Computed values

When Rb4YAc3Se8 (R-3m, no. 166) is calculated with r2SCAN+rVV10, the ΔE_hull is 16 meV atom⁻¹, the cohesion energy is 4.61 eV per atom, the D_calc is 5.25 g/cm3 and the DFT+SOC formation energy is -2.062 eV per atom.

When KNa2Ag3P2 (R-3m, no. 166) is calculated with r²SCAN, the ΔE_hull is 0.0 meV atom⁻¹, the cohesion energy is 2.67 eV per atom and the D_calc is 4.22 g/cm3.

When C10H12O3 (P-1, no. 2) is calculated with r2SCAN+rVV10, the ΔE_hull is 153 meV atom⁻¹, the cohesion energy is 4.86 eV per atom and the D_calc is 1.44 g/cm3.

When RbUCl6 (R-3m, no. 166) is calculated with r2SCAN+U, the ΔE_hull is 6 meV atom⁻¹ and the D_calc is 3.45 g/cm3.